Calculated properties

Task: estimate the r2SCAN+rVV10 on rescaled r2SCAN geometries result for O trapped at a vacancy of Nb in NbN [P-6m2] (remark: not checked against measurements).
Answer: log₁₀ c_v for 50% O trapping at 100 °C (c_v in vacancies per host atom) -12.9, log₁₀ c_v for 50% O trapping at 400 °C (c_v in vacancies per host atom) -7.6 and log₁₀ c_v for 50% O trapping at 800 °C (c_v in vacancies per host atom) -5.1

Q: What does DFT (r2SCAN) give for oxygen trapped by the nitrogen vacancy in Ta5N6 [No. 193] (remark: not checked against measurements; the real crystal is probably full of vacancies, unlike this ideal one)?
A: The log₁₀ c_v for 50% O trapping at 100 °C (c_v in vacancies per host atom) is -61.2, the log₁₀ c_v for 50% O trapping at 400 °C (c_v in vacancies per host atom) is -34.2 and the log₁₀ c_v for 50% O trapping at 800 °C (c_v in vacancies per host atom) is -21.7.